DFT results

When Cd₂CuSe₄Sn in Imm2 is calculated with PBEsol+DMFT, the computed energy band gap is 0.0 eV.

When Al₃Ta₂ in I4/mmm is calculated with OFR2, the computed energy band gap is 0.0 eV.

When tetragonal N₃Nb₄ (+1.5% strain applied along the [110] axis) is calculated with DFT (PBEsol), the computed energy band gap is 0.0 eV. When unstrained N3Nb4 (tetragonal, I4/mmm) is measured, the band gap is 0 eV (a metal, no gap).

We ran DFT (PBEsol) on HfNi₂Si₂ in I4/mmm (+1.5% strain along [100], no Poisson relaxation) and found that its computed energy band gap is 0.0 eV.

When Al₂F₈Hf in C2/m (+2% biaxial strain parallel to (010)) is calculated with hybrid DFT (HSE06), the computed energy band gap is 4.0 eV.

When wolframite-type scandium tantalate in P2/c (-2.4% strain applied along the [010] axis) is calculated with GW (G₀W₀@HSE06), the computed energy band gap is 6.5 eV.

When InO₇ScSi₂ in Imma ((001)-plane biaxial strain: -3%, cell clamped out of plane) is calculated with hybrid DFT (HSE06), the computed energy band gap is 5.0 eV.

When CrO₂Sr in P4/mmm (-1% biaxial strain parallel to (100)) is calculated with hybrid DFT (HSE06), the computed energy band gap is 2.0 eV.

We ran hybrid DFT (HSE06) on S₄Sn₃Zn in R-3m and found that its computed energy band gap is 0.0 eV.

We ran rVV10 on C₄H₃N₃ in Pc (at 3 gigapascals) and found that its computed energy band gap is 4.0 eV.

We ran WC on Mg₅Y in P4/mmm and found that its computed energy band gap is 0.0 eV.

When alpha-carbon tetrafluoride in C2/c (at 2 gigapascals) is calculated with HSE06+D3, the computed energy band gap is 12.3 eV.

When CGaTa₂ MAX phase in P6₃/mmc (+2% biaxial strain parallel to (0001)) is calculated with GAM, the computed energy band gap is 0.0 eV.

When Al₃In₅PSb₇ in Pmm2 is calculated with HLE17, the computed energy band gap is 0.1 eV.

When Pb2Cd2HgSe5 in Cm is calculated with hybrid DFT (HSE06), the computed energy band gap is 1.6 eV.

When AgIr₂Rh₃ in P3m1 (+0.75% strain applied along the [0001] axis) is calculated with DFT (PBEsol), the computed energy band gap is 0.0 eV.

When O₅TaV in P-1 is calculated with AM05, the computed energy band gap is 1.6 eV.

We ran revTPSS on Pd2B in I4/mcm and found that its computed energy band gap is 0.0 eV.

When AsLi₃SSe₃ in Cc is calculated with hybrid DFT (HSE06), the computed energy band gap is 0.0 eV.

When C₁₀HgMn₂O₁₀ in P-1 (+1.5% biaxial strain parallel to (010)) is calculated with hybrid DFT (HSE06), the computed energy band gap is 3.7 eV.

We ran DFT (r2SCAN) on BaMg₂N₄SrZn₂ in Amm2 and found that its computed energy band gap is 0.0 eV.

We ran DFT (LDA) on Ti4VIn3 in I4/mmm (+1% uniaxial strain along [100]) and found that its computed energy band gap is 0.0 eV.

When HfSTaTe₃ in P3m1 is calculated with HSEsol, the computed energy band gap is 0.0 eV.

We ran SOGGA on MoO₈V₂ in Cmm2 ((010)-plane biaxial strain: +2%, cell clamped out of plane) and found that its computed energy band gap is 0.8 eV.